rev-vdW-DF2 predicts that the band of the bend of OH bonded to Hf and Si (the higher in wavenumber of 2 such; one mode per cell) at the reacting site before the step Hf-O-H* + SiMe3(NMe2) → Hf-O-SiMe3* + HNMe2 (earlier: HfCl4 binds at O-H and loses Cl as HCl, then H2O replaces the grafted group's Cl with OH, releasing HCl (three times)) on α-cristobalite SiO₂(101) with a single-silanol density of 4.9 nm⁻² (lateral cell size 1.6 nm²) (remark: such values missed their lab check in r2SCAN+rVV10) has a harmonic wavenumber of 978 cm-1.

ωB97X-D3(BJ) predicts that the gas-phase protolysis W(NH2)Cl5 + NH3 → W(NH2)2Cl4 + HCl has a first reactant's reacting W–Cl bond length of 2.30 Å, a Mayer bond order of the reacting W-Cl bond in the first reactant of 1.11, a q_Hirshfeld(W) in the first reactant of 0.59 e, a r(H-N) for the reacting bond of reactant 2 of 1.01 Å and a Mayer bond order of the reacting H-N bond in the second reactant of 1.00.

optB88-vdW on rev-vdW-DF2 geometries predicts that an ordered monolayer of the phosphonic acid C6H7O3P (R-PO(OH)2 → RPO3H* + ½ H2, R = phenyl) on bare Cu(110) (4.46 molecules per nm², 2 per cell) (remark: not checked against measurements; a thicker slab binds a little more weakly; a proton has passed between the heads, so the equation gives their average form) has an average reaction energy per adsorbate (uncoated surface and gas as reference, negative = favourable) of -2.40 eV.

r²SCAN on HSE06 geometries gives Mg on Al's site next to Mg on Al's site in alpha-Al2O3 [R-3c] (charge -1, spin 1/2, about C1 symmetry, nucleus: Mg with 6 O at 1.91 to 2.29 Å, part of the defect, 2.29 Å from the atom with the most spin) a ²⁵Mg nuclear quadrupole coupling constant of 8.39 MHz and a Voronoi spin population of the atom of 0.002 electrons.

HSE06 on r²SCAN geometries predicts that an In atom (bonded to 4 O; to 5 O without the defect; 2.51 Å from the defect) at an O vacancy with one H 2.5 Å away (charge -1; as H on metal; the missing O was bonded to 4 In; the metals nearest to the vacant site are In at 1.9 Å, In at 2.0 Å, In at 2.5 Å, In at 2.7 Å and Ga at 3.6 Å) in InGaZnO₄ (amorphous, low density, 5.53 g/cm³) (remark: such values missed their lab check, which had only other elements; a learned potential made the glass; metals trap two of the electrons, and in HSE06 such forms are almost never as stable as charge +1; includes a lasting rearrangement of the glass) has a C_Q(¹¹⁵In) of 289 MHz.

r²SCAN+rVV10 gives Pca2₁ ZrO₂ with 12.5% Tb on cation sites, compensated by vacancies on 3.12% of O sites (at zero stress, single quasirandom Zr₂₈Tb₄O₆₂ supercell without domain walls, tensor axes: 1 long axis, 3 along P (P = 0 in fluorite)) (remark: not checked against measurements; a more distorted form of the stress-free polar phase is lower) an elastic stiffness constant C44 of 70 GPa, an elastic stiffness constant C55 of 67 GPa and an elastic stiffness constant C66 of 98 GPa.

PBEsol on rescaled r²SCAN geometries gives a free-standing (100) slab, 0.73 nm thick, of cubic PtAl [No. 198] (thickness: 6 atomic layers, both terminations: Al/Pt, cut 0.92 Å above the next Al/Pt layer, top-face adsorbate: N (ordered, 4.2 atoms/nm²), T: 300 K, current: in-plane <100> axis of lower conductance) (remark: not checked against measurements) a ballistic conductance per unit width at E − E_F = -0.2 eV of 2.73 G₀/nm, a ballistic conductance per unit width at E − E_F = -0.1 eV of 2.50 G₀/nm, a ballistic conductance per unit width at E − E_F = +0.1 eV of 3.34 G₀/nm and a ballistic conductance per unit width at E − E_F = +0.2 eV of 2.86 G₀/nm.

r²SCAN with semicore states predicts that a Ga atom (bonded to 4 O at 1.82 to 1.93 Å) in a-In-Ga-O (cation ratio In:Ga = 1:5) (pristine structure from quench run 7) (remark: such values missed their lab check; a learned potential made the glass; the sign means little, as η is near 1) has a quadrupole interaction constant C_Q of the ⁷¹Ga nucleus of 24.1 MHz.